Calculated properties

According to CCSD(T)//ωB97X-D3(BJ), the gas-phase dissociative ionization e⁻ + B(CH2SiMe3)Cl2 → BCl2 + CH2SiMe3⁺ (rearranged) + 2 e⁻ (remark: not checked against measurements) has a thermochemical threshold at 0 K of 11.16 eV.

At the r²SCAN-D4//ωB97X-D3(BJ) level, the gas-phase ion-pair formation e⁻ + SbCl2(NEt2) → SbCl(NEt2)⁺ + Cl⁻ + e⁻ (remark: not checked against measurements) shows a thermochemical threshold at 0 K of 6.49 eV.

At the r²SCAN-D4//ωB97X-D3(BJ) level, the gas-phase ion-pair formation e⁻ + YCl2(NHtBu) → YCl(NHtBu)⁺ (rearranged) + Cl⁻ + e⁻ (remark: not checked against measurements) shows a thermochemical threshold at 0 K of 7.31 eV.

At the CCSD(T)//ωB97X-D3(BJ) level, the gas-phase ion-pair formation e⁻ + ZnCpCl → ZnCl⁻ + Cp⁺ + e⁻ (remark: not checked against measurements) shows a thermochemical threshold at 0 K of 9.48 eV.

According to PBE0-D3(BJ)//ωB97X-D3(BJ), dissociative electron attachment to gas-phase W(PF$_3$)$_4$ forming PF$_3$⁻ and W(PF$_3$)$_3$ (remark: not checked against measurements) has a thermochemical threshold at 0 K of 2.11 eV.

According to PBE0-D3(BJ)//ωB97X-D3(BJ), the gas-phase ion-pair formation e⁻ + Pt(OH)(hfac) → Pt(hfac)⁺ + OH⁻ + e⁻ (hfac: hexafluoroacetylacetonato) (remark: not checked against measurements) has a thermochemical threshold at 0 K of 9.93 eV.

At the B2GP-PLYP-D3(BJ)//ωB97X-D3(BJ) level, the gas-phase dissociative electron attachment e⁻ + TiH(vinyl)3 → Ti(vinyl)3 + H⁻ (remark: not checked against measurements) shows a thermochemical threshold at 0 K of 2.09 eV.

According to CCSD(T)//ωB97X-D3(BJ), the gas-phase dissociative electron attachment e⁻ + LaCl2(OiPr) → LaCl2 + OiPr⁻ (remark: not checked against measurements) has a thermochemical threshold at 0 K of 3.35 eV.

At the CCSD(T)//ωB97X-D3(BJ) level, the gas-phase dissociative electron attachment e⁻ + LaCl3(CO) → LaCl2(CO) + Cl⁻ (remark: not checked against measurements) shows a thermochemical threshold at 0 K of 1.50 eV.

According to CCSD(T)//ωB97X-D3(BJ), the gas-phase dissociative ionization e⁻ + CuCp(C2H4) → Cu(C2H4)⁺ + Cp + 2 e⁻ (remark: not checked against measurements; a large triples correction) has a thermochemical threshold at 0 K of 10.13 eV.

At the PBE0-D3(BJ)//ωB97X-D3(BJ) level, the gas-phase dissociative electron attachment e⁻ + MgCl(NEtMe) → Mg(NEtMe) + Cl⁻ (remark: not checked against measurements) shows a thermochemical threshold at 0 K of 1.23 eV.

At the r²SCAN-D4//ωB97X-D3(BJ) level, the gas-phase dissociative ionization e⁻ + CrCpF → CrCp⁺ + F + 2 e⁻ (remark: not checked against measurements) shows a thermochemical threshold at 0 K of 12.01 eV.

According to r²SCAN-D4//ωB97X-D3(BJ), the gas-phase dissociative electron attachment e⁻ + SiCpH3 → SiCpH2⁻ + H (remark: not checked against measurements) has a thermochemical threshold at 0 K of 2.21 eV.

According to B2GP-PLYP-D3(BJ)//ωB97X-D3(BJ), the gas-phase ion-pair formation e⁻ + Hf(OMe)4(PMe3) → Hf(OMe)3(PMe3)⁺ + OCH3⁻ + e⁻ (remark: not checked against measurements) has a thermochemical threshold at 0 K of 7.40 eV.

At the B2GP-PLYP-D3(BJ)//ωB97X-D3(BJ) level, the gas-phase dissociative ionization e⁻ + GaMe(SMe) → GaMe + SMe⁺ (rearranged) + 2 e⁻ (remark: not checked against measurements) shows a thermochemical threshold at 0 K of 9.76 eV.

According to B2GP-PLYP-D3(BJ)//ωB97X-D3(BJ), the gas-phase ion-pair formation e⁻ + Hf(NHtBu)(OMe)3 → Hf(OMe)3⁻ + NHtBu⁺ (rearranged) + e⁻ (remark: not checked against measurements) has a thermochemical threshold at 0 K of 8.93 eV.

According to CCSD(T)//ωB97X-D3(BJ), the gas-phase dissociative electron attachment e⁻ + YH(NMe2)2 → Y(NMe2)2⁻ + H (remark: not checked against measurements) has a thermochemical threshold at 0 K of 2.13 eV.

According to B2GP-PLYP-D3(BJ)//ωB97X-D3(BJ), the gas-phase ion-pair formation e⁻ + As(NEt2)2(OH) → As(NEt2)(OH)⁻ + NEt2⁺ (rearranged) + e⁻ (remark: not checked against measurements) has a thermochemical threshold at 0 K of 6.76 eV.

According to PBE0-D3(BJ)//ωB97X-D3(BJ), the gas-phase dissociative ionization e⁻ + Sc(NEtMe)2(OH) → Sc(NEtMe)2⁺ (rearranged) + OH + 2 e⁻ (remark: not checked against measurements) has a thermochemical threshold at 0 K of 10.18 eV.

At the CCSD(T)//ωB97X-D3(BJ) level, the gas-phase dissociative electron attachment e⁻ + BPhCl2 → BPhCl⁻ + Cl (remark: not checked against measurements; a ground state's spin is unsure) shows a thermochemical threshold at 0 K of 4.33 eV.

According to r²SCAN-D4//ωB97X-D3(BJ), the gas-phase dissociative electron attachment e⁻ + HfF4(PMe3) → HfF3(PMe3)⁻ (as loosely held pieces) + F (remark: not checked against measurements) has a thermochemical threshold at 0 K of 6.55 eV.

At the CCSD(T)//ωB97X-D3(BJ) level, the gas-phase dissociative electron attachment e⁻ + CF3CHFCF3 → i-C3F7⁻ + H (parent molecule: 1,1,1,2,3,3,3-heptafluoropropane) (remark: not checked against measurements) shows a thermochemical threshold at 0 K of 1.84 eV.

According to r²SCAN-D4//ωB97X-D3(BJ), the gas-phase ion-pair formation e⁻ + SbH2(NHtBu) → SbH2⁻ + NHtBu⁺ (rearranged) + e⁻ (remark: not checked against measurements) has a thermochemical threshold at 0 K of 5.87 eV.

According to B2GP-PLYP-D3(BJ)//ωB97X-D3(BJ), dissociative electron ionisation of an isolated BCl$_2$(NC$_4$H$_8$) molecule into BCl(NC$_4$H$_8$)⁺, atomic chlorine and 2 outgoing electrons (ligand: pyrrolidino) (remark: not checked against measurements) has a thermochemical threshold at 0 K of 11.29 eV.

According to CCSD(T)//ωB97X-D3(BJ), the gas-phase dissociative electron attachment e⁻ + ScCl2(NMe2) → ScCl2⁻ + NMe2 (remark: not checked against measurements; spin-contaminated) has a thermochemical threshold at 0 K of 2.56 eV.

At the CCSD(T)//ωB97X-D3(BJ) level, the gas-phase dissociative electron attachment e⁻ + S(NHMe)(NEtMe) → S(NHMe)⁻ + NEtMe (remark: not checked against measurements) shows a thermochemical threshold at 0 K of 1.01 eV.

According to CCSD(T)//ωB97X-D3(BJ), the gas-phase ion-pair formation e⁻ + V(NtBu)H3 → V(NtBu)H2⁺ (rearranged) + H⁻ + e⁻ (remark: not checked against measurements; some of this molecule's thresholds have a large triples correction) has a thermochemical threshold at 0 K of 8.20 eV.

According to r²SCAN-D4//ωB97X-D3(BJ), the gas-phase dissociative ionization e⁻ + SbCl3(NHMe2) → SbCl3 + HNMe2⁺ + 2 e⁻ (remark: not checked against measurements) has a thermochemical threshold at 0 K of 8.57 eV.

At the CCSD(T)//ωB97X-D3(BJ) level, the gas-phase dissociative ionization e⁻ + Nb(NMe2) → Nb + NMe2⁺ (rearranged) + 2 e⁻ (remark: not checked against measurements) shows a thermochemical threshold at 0 K of 9.30 eV.

According to r²SCAN-D4//ωB97X-D3(BJ), the gas-phase dissociative ionization e⁻ + ZrCl3(NiPr2) → ZrCl2(NiPr2) + Cl⁺ + 2 e⁻ (remark: not checked against measurements) has a thermochemical threshold at 0 K of 18.14 eV.

At the PBE0-D3(BJ)//ωB97X-D3(BJ) level, the gas-phase dissociative ionization e⁻ + RuH(hfac)(CO)2 → Ru(hfac)(CO)2 + H⁺ + 2 e⁻ (hfac: hexafluoroacetylacetonato) (remark: not checked against measurements) shows a thermochemical threshold at 0 K of 16.36 eV.

According to PBE0-D3(BJ)//ωB97X-D3(BJ), the gas-phase dissociative ionization e⁻ + Zr(NCO)(NMe2)3 → Zr(NMe2)3 + NCO⁺ + 2 e⁻ (remark: not checked against measurements) has a thermochemical threshold at 0 K of 17.10 eV.